compound & space group & functional & mean interatomic distance between arsenic and its 4 nearest neighbouring atoms [angstrom] \\
\hline
monoclinic As$_3$Ga$_5$InSb$_3$ & Cm, #8 & PBE & 2.577 \\
monoclinic Al$_3$As$_2$In$_5$Sb$_6$ & Pm, #6 & PBEsol & 2.593 \\